Task: estimate the r2SCAN result for RuAl(110) / TiN(111) (Ti-terminated) coincidence interface containing interstitial F (most stable site, one solute atom per 1.64 nm², matched at 13:21 surface cells, rotated by 11.3°, TiN strained by 1.7% and -1.2%) (remark: an idealized interface, with no sites tried inside the TiN).
Answer: Voronoi volume of the F solute 10.3 Å³